DFT results

At the DFT-LDA level, Sn-alloyed BaTiO₃ perovskite with 3 Sn on the Ti sublattice per 8 formula units (one quasi-random cell, stress-free, space group Cm, pseudocubic axes a ≤ b ≤ c, single domain at 0 K and fixed strain) (remark: the same calculation in r2SCAN+rVV10 missed its lab check; the cell is polar, so this may be a frozen ferroelectric's response) shows a min. principal dielectric constant (static) of 30.5, a second-largest principal static dielectric constant of 36.1 and a maximum static dielectric eigenvalue ε_max of 41.6.
According to HSE06 ΔSCF on r2SCAN+rVV10 geometries, an I atom (in H2ISi; bonded to Si) of the adsorbed product of the step N-H* + SiH2I2 → N-SiH2I* + HI on β-Si3N4(0001) with 6.0 NH2 and 6.0 NH per nm² (coverage 0.67 per nm²) (remark: not checked against measurements; the product may have lower forms) has an I 3d5/2 binding energy shift relative to I bonded to Si in gas-phase SiH₂I₂ of -2.15 eV.
According to r2SCAN-D4//PBE0-D3(BJ), the gas-phase reaction NbF5 → NbF4 + F (remark: not checked against measurements) has a ΔH_rxn at 298 K of 535.6 kJ/mol.
According to rev-vdW-DF2, the reaction Mo(C6H6)* → Mo(cyclo[CCHCHCHCHCH])* + H* on Mo(110) (remark: this method puts whole depositions too far uphill) has a reaction energy with each species adsorbed separately of -0.38 eV.
According to rev-vdW-DF2, an ordered monolayer of the phosphonic acid C4H11O3P (R-PO(OH)2 → RPO3H* + ½ H2, R = butyl) on bare Cu(111) substrate (2-molecule cell, 5.21 molecules/nm²) (remark: this kind of calculation missed its lab check; such tilts were far too large) has a mean θ_tilt (tail axis to surface normal) of 26 deg.
According to r2SCAN+rVV10, polar orthorhombic (Pca21) Hf₀.₅Zr₀.₅O₂ with Al on 6.25% of the cation sites and compensating vacancies on 1.56% of the O sites ((001)-oriented film, ε = +2% (biaxial), one Hf₁₅Zr₁₅Al₂O₆₃ special quasirandom structure, monodomain, x1 along the long cell axis, x3 along P referenced to fluorite) (remark: not checked against measurements) has a stiffness coefficient C44 of 73 GPa, a stiffness coefficient C55 of 30 GPa and a stiffness coefficient C66 of 77 GPa.
According to harmonic transition-state theory on optB88-vdW//rev-vdW-DF2, the surface reaction Ti(NH₂)_ads → Ti(NH)_ads + H_ads on TiN(100), N/Ti termination (remark: the same calculation in rev-vdW-DF2 missed its lab check on barriers; the barrier may be too low, as DFT didn't follow the whole path) has a log10 kf(200 °C) in s⁻¹ of 5.1, a log10 kf(300 °C) in s⁻¹ of 6.4, a log10 kf(400 °C) in s⁻¹ of 7.4 and a lg(k_rev/s⁻¹) at 300 °C, site-normalised, unit coverages of 8.4.
According to rev-vdW-DF2, CCHC(C)CHCHCC adsorbed on Ru(0001) precovered with 3.9 CO per nm² (1.02 nm² cell) (remark: this method missed its lab check on clean surfaces) has an E_form using CH₄ gas and H₂ gas as references of 8.49 eV and a change in E_ads with respect to the pristine surface (positive = less strongly bound) of 0.28 eV.
At the RPBE//rev-vdW-DF2 level, F–H bond scission in adsorbed HF on Rh(111) with a F precoverage of 13.9 × 10^14 cm⁻² (A = 1.01 nm²) shows a TS energy vs. gas-phase reactant of 3.27 eV and a change in apparent activation energy relative to the clean surface, both measured from the gas phase of 2.50 eV.
According to HSE06 hybrid DFT, an O vacancy in a stack of amorphous ZrO2 between TiN(001) electrodes (2.3 Å from the electrode's outer plane at interface 2, at a site bonded to 1 Ti + 3 Zr, 8.6×10¹³ per cm²) (remark: one site in one model; the defect moves or rebonds away from this site; includes a wider rearrangement of the stack; not checked against measurements) has an E^f at EF of the metal electrode, vs. O₂ molecules of 5.00 eV, an energy cost of moving oxygen from this site to an interstitial site deep in the electrode (negative when favourable) of 6.57 eV, a scavenging energy for moving this site's O into an existing N vacancy in the electrode (negative = favourable) of 0.98 eV and an energy to move O from this site to the nearer interface (negative if favorable) of 0.36 eV.
At the HSE06 hybrid DFT level, (O₂)_i in amorphous In–Ga–Zn–O (In:Ga:Zn = 2:3:1) (site beside a cavity, triplet O₂ when q = 0, no metal–O bond at either end) (remark: a learned potential made the glass; not checked against measurements, and a related check on crystals missed; one site in one model) shows an effective correlation energy U_eff of -0.93 eV.
At the HSE06 at r2SCAN's lattice level, an arsenic substitutional next to an interstitial carbon atom (As_Si–Cᵢ) in diamond cubic silicon (charge -1, Cs symmetry, local vibrational mode: the highest of 2) shows a vibrational wavenumber in the harmonic approximation using a cell with 64 sites and a single k point of 995 1/cm.
According to DFT-LDA, Mg/Ti co-substituted wurtzite AlN with cation-site fractions of 16.7% Mg and 16.7% Ti ((0001) film, +2% epitaxial strain, one Al₃₂Mg₈Ti₈N₄₈ SQS supercell, single-domain state) (remark: not checked against measurements) has a piezoelectric tensor component e33 of 2.99 C/m2, a piezoelectric tensor component e31 of -0.60 C/m2, a piezoelectric tensor component e15 of -0.15 C/m2 and a clamped-film piezoelectric coefficient e31,f of -2.86 C/m2.
At the r2SCAN+rVV10 level, AlHMe2 adsorbed on bare Ir(111) (molecular adsorption, coverage 0.98 nm⁻²) (remark: at best metastable, as a reacted form is lower in r2SCAN+rVV10) shows a total Bader charge summed over the adsorbate atoms, net of nuclear charge of 0.14 e and a change in surface work function due to the adsorbate of -0.69 eV.
At the CCSD(T)//ωB97X-D3(BJ) level, gaseous GaCl(OiPr) (name: chloro(isopropoxo)gallium) (remark: not checked against measurements; the ion is at best metastable) shows an adiabatic ionization energy of 7.43 eV.
At the r2SCAN meta-GGA level, w-Al₀.₆₇Sc₀.₃₃N:Y with Y at 16.7% of cation sites ((0001) film, +3% epitaxial strain, one Al₂₄Sc₁₆Y₈N₄₈ SQS supercell, single-domain state) (remark: the same calculation in r2SCAN+rVV10 missed its lab check) shows a d33,f (clamped film, out-of-plane) of 27.35 pm/V.